compound & theory & minimum adsorbate–surface O–Al distance [Å] & internal C-H bond length of the adsorbate [Å] & internal C-O bond length of the adsorbate [Å] & internal O-H bond length of the adsorbate [Å] \\
\hline
CH3OH adsorbate on NiAl(100), Al-terminated & rev-vdW-DF2 & 1.96 & 1.10 & 1.46 & 1.00 \\